Q: What does r²SCAN give for AuAlZn [P4/nmm, tetragonal] (superlattice with a 3 + 3 repeat)?
A: The heat of formation is -0.32 eV/atom.